Simulation summary

With r2SCAN meta-GGA, we obtain for LiRhF₆ (R3̄) a nearest neighbours (Rh–F) of 1.87 Å and a nearest neighbours (Li–F) of 2.01 Å.